First-principles data

| compound | case | method | remark | E_f + Em (lowest formation energy, long-range migration barrier), q = +1 [eV] |
|---|---|---|---|---|
| amorphous InGaZnO4 containing an H_i defect | number of atoms: 168, sample index: 7, Fermi level: CBM, reference: ½H2 | r2SCAN | a learned potential made the glass; the activation energy is too high, to judge by measurements | -0.01 |